Formula	Symmetry	System	Method	Remark	Result
CdSe	Fm-3m	Pb substituting for Cd, 1 in 16	HSE06	-	calculated gap between filled and empty levels 0.000 eV
In5Ga3P5Sb3	P1	Cd substituting for Ga (site 2 of 3), 1 in 6	HSE06	-	calculated gap between filled and empty levels 0.000 eV
MgO	Ibam, #72	N_O defect (site 1 of 3), 1 in 24	DD-RSH-CAM	-	calculated gap between filled and empty levels 5.330 eV; net spin moment of the cell 1 μB; largest spin moment on one atom 0.571 μB
Cu2HgSnTe4	I-42m, #121	Pd_Sn defect, 1 in 4	HSE06	doubtful: a missing or small moment may come from starting with too little spin, or none	calculated gap between filled and empty levels 0.000 eV